1. ordered Zr0.5Ti0.5Cl4 in P2, +1.5% biaxial strain in the (001) plane: r²SCAN (remark: doubtful) electron band mass 5.81 m_0
2. cubic double perovskite Ba2YNbO6, +2% biaxial strain in the (111) plane: DFT-LDA (remark: doubtful: the result may have an error that comes from the set-up or the analysis) electron band mass 0.64 m_0
3. ordered W0.25Mo0.75O2 in P-6m2, +2% uniaxial strain along [1-100], other dimensions held: DFT-LDA (remark: doubtful: the gap is so narrow that the bands may be inverted) electron band mass 0.64 m_0
4. Na6Cl5I in Cmmm: GGA-PBE electron band mass 0.37 m_0
5. SnSeS in P1, +1% biaxial strain in the (001) plane, other dimensions held: PBE+D3(BJ) electron band mass 0.32 m_0
6. InBNP in R3m: r²SCAN+D3(BJ) electron band mass 0.16 m_0
7. CrCl2 in Pnn2, -2.4% biaxial strain in the (001) plane, other dimensions held: GGA-PBEsol (remark: doubtful) electron band mass 1.45 m_0
8. YGaAl6N8 in C2/m: GGA-PBEsol electron band mass 0.52 m_0
9. Sr2TiPbO6 in Amm2: r²SCAN electron band mass 0.50 m_0
10. LiSrZrNbO6 in F-43m: optB88-vdW electron band mass 0.49 m_0
11. GeTi3O8 in Immm: GGA-PBEsol electron band mass 0.84 m_0
12. ZrCoP in F-43m: WC (remark: doubtful) electron band mass 1.25 m_0
13. BaSrHfTiO6 in Pmmm, -0.75% uniaxial strain along [001]: GGA-PBE (remark: doubtful: the result may have an error that comes from the set-up or the analysis) electron band mass 0.69 m_0
14. ZrTiO4 in P-4m2, at 2.5 GPa: DFT-LDA (remark: doubtful) electron band mass 0.90 m_0
15. Bi4Ti3O12 in C2/m, at 12 GPa: optB88-vdW electron band mass 0.59 m_0
16. GeHfO3 in I4/m, at 0.5 GPa: GGA-PBEsol electron band mass 0.46 m_0